Compound	Case	Functional	Remark	Fraction of the band's vibrational character from the assigned motion [%]
amorphous InGaZnO4 with 6.9 OH/nm²	band of the bend of OH bonded to Al and In (mixed with the bend of OH bonded to Ga and In; the higher in wavenumber of 2 such; one mode per cell) at the reacting site after the step O-H* + O-AlCl2* → (O)2AlCl* + HCl (earlier: AlCl3 monomer binds at O-H and loses Cl as HCl), 1.2 nm² surface cell	r2SCAN+rVV10	one small patch, and a learned potential made the glass; other bonds also changed, which the equation doesn't show; the product may have lower forms	60